Calculated properties

Within TASK on r²SCAN+rVV10 geometries, a tetragonal P4mm PbTiO3(001) ferroelectric capacitor with Pt(001) electrodes under short-circuit boundary conditions (9 cation planes thick, ending in PbO, fcc Pt strained to fit the film, abrupt single-domain model) (remark: not checked against measurements; the film is so thin that its interfaces distort its middle) is found to have an out-of-plane electric field in the film (negative when opposite to the polarization) of -2.1 MV/cm.

a shorted capacitor of polar (Pca21) Hf0.5Zr0.5O2 (001) between Mo(110) electrodes (8 cation planes thick, ordered alloy, bcc Mo strained to fit the film, abrupt single-domain model, polarization counted from cubic fluorite, with 1/2 O added for each outermost cation at its top interface, polarized away from the top interface) was studied in TASK on r²SCAN+rVV10 geometries (remark: not checked against measurements), where its out-of-plane electric field in the film (negative when opposite to the polarization) equals -0.2 MV/cm.